Calculated properties

Experiment gives ZnS (P63mc) a band gap of 3.91 eV (2H, 2 K, gap at Gamma). At the HSE06 level, wurtzite ZnS in No. 186 shows a calculated energy band gap of 3.45 eV.
According to HSE06+D3(BJ), TiSnS4 in No. 156 (-1% biaxial strain in the (0001) plane) has a calculated energy band gap of 1.13 eV.
At the HSE06 level, AuGaSe2 in P42/m (+1% biaxial strain in the (110) plane) shows a calculated energy band gap of 3.33 eV.
When unstrained TiRu (B2, Pm-3m) is measured, the band gap is 0 eV (a metal, no gap). According to LAK, B2 TiRu (+4.5% shear strain between [001] and [110]) has a calculated energy band gap of 0.00 eV.